## Al2AsSb (#160)
SevenNet-0 (machine-learned potential) results
elastic constant C44: 20.84 GPa

## calcium lanthanum aluminum oxide (CaLaAlO4) (#107)
PBEsol results
static dielectric constant: 23